Calculated properties

Crystal & Symmetry & System & Method & Remark & Result \\
\hline
InPd₂Ta & No. 123 & - & HSE06 & without LO-TO splitting & top optical phonon 182 cm⁻¹ \\
Ge₆Hf₂Ti & No. 21 & - & r2SCAN & - & volume 17.0 Å³ per atom \\
CsCl-type KH & Pm-3m & -1.2% biaxial strain in the (001) plane & r2SCAN+D4 & - & computed smallest direct gap 4.068 eV \\
In₄LaY & No. 216 & - & HSEsol & - & lowest optical phonon at the zone centre (negative if imaginary) 42.90 cm⁻¹ \\
S₂SeSn₄Te & No. 6 & - & SCAN+rVV10 & - & hole mass (harmonic mean over directions) 0.334 m_e \\
InO₂SY & No. 99 & - & PET-OMAD-S (machine-learned potential) & - & bulk modulus 93 GPa \\
AlB2 & P6/mmm & -1% uniaxial strain along [0001] & MACE-MPA-0 (machine-learned potential) & - & lowest optical phonon at the zone centre (negative if imaginary) 247.4 cm⁻¹ \\
CuHfPdRh & No. 47 & - & PET-OMat-S (machine-learned potential) & without LO-TO splitting & top optical phonon 207 cm⁻¹ \\
Al3PAsSb & P3m1 & - & AM05 & - & hole mass (harmonic mean over directions) 0.244 m_e \\
Sc₂Se₃Te & No. 8 & - & PBEsol & - & density of states within about 0.4 eV of the Fermi level 0.316 states/eV per atom; highest zone-centre vibration of the computed cell 263.6 cm⁻¹; energy of mixing from ScTe2 and ScSe2 in the Immm structure -6.925 meV/atom \\
CGeSc₂ & No. 160 & - & MACE-MPA-0 (machine-learned potential) & - & lowest optical phonon at the zone centre (negative if imaginary) 89.08 cm⁻¹ \\
Ti2GaAl & Fm-3m & - & HSE06 & doubtful: the cell is unstable against strain in DFT & elastic constant C11 93.38 GPa; elastic constant C12 135.9 GPa; elastic constant C44 62.68 GPa \\